With r²SCAN+U, we obtain for V<sub>2</sub>Si<sub>2</sub>O<sub>7</sub> [Fd-3m] a bulk modulus of 282 GPa.
With r²SCAN+rVV10, we obtain for TiV<sub>2</sub>Te<sub>6</sub> [P-1] a bulk modulus of 30 GPa.
With r2SCAN, we obtain for YScRhCu [F-43m] a bulk modulus of 105 GPa.
With r2SCAN, we obtain for TiNbCP [P-6m2] a bulk modulus of 218 GPa.
With r2SCAN, we obtain for Ca2Au2Zn15 [R-3m] a bulk modulus of 84 GPa.
With r2SCAN, we obtain for YPt<sub>2</sub>Zn<sub>4</sub> [P4<sub>2</sub>/mnm] a bulk modulus of 122 GPa.
With r²SCAN+rVV10, we obtain for BaZrP<sub>2</sub> [R-3m] a bulk modulus of 77 GPa.
Calculations on Cu<sub>2</sub>Si [P-62m] with r2SCAN yield a bulk modulus of 151 GPa.
Calculations on Mg2VO2(BO3) [Pbam] with r²SCAN+U yield a bulk modulus of 171 GPa.
With r2SCAN, we obtain for NiTi<sub>6</sub>N<sub>4</sub> [Cmcm] a bulk modulus of 237 GPa.
With r2SCAN, we obtain for YAlSi [P-6m2] a bulk modulus of 89 GPa.
Calculations on Sn<sub>3</sub>IrS<sub>8</sub> [C2/m] with r²SCAN+rVV10 yield a bulk modulus of 49 GPa.
Calculations on CaIn6Sn [P4/mmm] with r2SCAN yield a bulk modulus of 41 GPa.
Calculations on ordered Mg<sub>0.75</sub>Cd<sub>0.25</sub>O [Cmmm] with r2SCAN yield a bulk modulus of 159 GPa.
With r2SCAN, we obtain for FeCuSb2 [P-3m1] a bulk modulus of 83 GPa.
Calculations on BaMoFeP2 [I-4m2] with r2SCAN yield a bulk modulus of 84 GPa.
Calculations on VMnCo<sub>4</sub>Ga<sub>2</sub> [R-3m] with r2SCAN yield a bulk modulus of 189 GPa.
Calculations on SrMg8Al4 [I4/mmm] with r2SCAN yield a bulk modulus of 47 GPa.
With r2SCAN, we obtain for Sr2MgAg4Ge3 [P-4m2] a bulk modulus of 62 GPa.
Calculations on Ni7UO2(BO4)2(BO3)2 [Pnnm] with r²SCAN+U yield a bulk modulus of 179 GPa.
Calculations on Tb<sub>2</sub>Ni<sub>12</sub>As<sub>7</sub> [P-6] with r2SCAN yield a bulk modulus of 160 GPa.
Calculations on CaTi<sub>2</sub>O<sub>5</sub> [Pbam] with r2SCAN yield a bulk modulus of 142 GPa.
Calculations on Mn5Fe [Cmmm] with r2SCAN yield a bulk modulus of 81 GPa.
With r2SCAN, we obtain for CoAl5 [I4/mcm] a bulk modulus of 110 GPa.
Calculations on MoIrPt [Imm2] with r2SCAN yield a bulk modulus of 314 GPa.
With r²SCAN+rVV10, we obtain for ordered CdSe<sub>0.8</sub>S<sub>0.2</sub> [P3m1] a bulk modulus of 55 GPa.
Calculations on In<sub>2</sub>GeSe<sub>4</sub> [C2/m] with r²SCAN+rVV10 yield a bulk modulus of 52 GPa.
With r2SCAN, we obtain for Zn<sub>2</sub>In<sub>2</sub>O<sub>5</sub> [P6<sub>3</sub>/mmc] a bulk modulus of 154 GPa.
Calculations on Ta<sub>2</sub>GaC [R-3m] with r2SCAN yield a bulk modulus of 195 GPa.
With r2SCAN, we obtain for CaYAg2 [P4/mmm] a bulk modulus of 57 GPa.
With r²SCAN+rVV10, we obtain for MnAs<sub>2</sub>Te<sub>4</sub> [C2/m] a bulk modulus of 29 GPa.
With r²SCAN+rVV10, we obtain for ordered Hg<sub>0.5</sub>Cd<sub>0.5</sub>S [P-4m2] a bulk modulus of 62 GPa.